{"formula": "4H-SiC", "case": "Cr_Si center, 4H polytype, charge 0, spin 1, on the quasi-cubic site of Si, about C3v symmetry, nucleus: C with 3 Si at 1.87 to 1.88 Å and 1 Cr at 1.94 Å, 1.94 Å from the atom with the most spin, mean of 3 alike", "xc": "DFT-HSE06", "A_iso(¹³C) [MHz]": -22.2, "dipolar ¹³C hyperfine coupling constant T (A∥ = a_iso + 2T) [MHz]": -1.66, "Voronoi atomic spin population ρ [electrons]": -0.070, "s-projected spin magnetization within the atom's PAW sphere [electrons]": -0.008, "integrated p spin density inside the atomic PAW sphere [electrons]": -0.053}
{"formula": "cubic diamond (C)", "case": "Hᵢ–V_C center, charge -1, spin 1, about C3v symmetry, nucleus: C with 4 C at 1.49 to 1.55 Å, 1.49 Å from the atom with the most spin, mean of 3 alike", "xc": "PBEsol on HSE06 geometries", "A_iso(¹³C) [MHz]": -7.37, "dipolar ¹³C hyperfine coupling constant T (A∥ = a_iso + 2T) [MHz]": 0.69, "Voronoi atomic spin population ρ [electrons]": 0.000}